Calculated properties

Calculations on the gas-phase ion-pair formation e⁻ + ZrCl3(NCO) → ZrCl2(NCO)⁺ + Cl⁻ + e⁻ with ωB97M-V//ωB97X-D3(BJ) (remark: not checked against measurements) yield a reaction threshold energy from thermochemistry at 0 K of 8.97 eV.
With transition-state theory with Eckart tunneling on CCSD(T)//ωB97X-D3(BJ), we obtain for the gas-phase silylation HfF4 + Si2H6 → Hf(SiH3)F3 + SiH3F (remark: not checked against measurements; its basis overbinds saddles with such heavy atoms, so the barrier is probably too low) a log10 of the bimolecular rate constant in cm³/(molecule·s) at 100 °C (high-pressure limit) of -34.0, a log10 of the bimolecular rate constant in cm³/(molecule·s) at 200 °C (high-pressure limit) of -29.7, a log10 of the bimolecular rate constant in cm³/(molecule·s) at 300 °C (high-pressure limit) of -26.9 and a log10 of the bimolecular rate constant in cm³/(molecule·s) at 400 °C (high-pressure limit) of -24.9.